Simulation summary

* alpha-quartz silicon dioxide: vdW-DF-C09 total energy with respect to the P41212 structure -19.39 meV atom⁻¹
* tin(II) fluoride in Fm-3m: PBE (remark: doubtful) total energy with respect to the P41212 structure 68.06 meV atom⁻¹
* α-quartz germania in P3_121: PBEsol total energy with respect to the P41212 structure -7.95 meV atom⁻¹
* HS in Fm-3m: r²SCAN (remark: doubtful: it includes the strain energy of another functional's geometry) total energy with respect to the P41212 structure 1371 meV atom⁻¹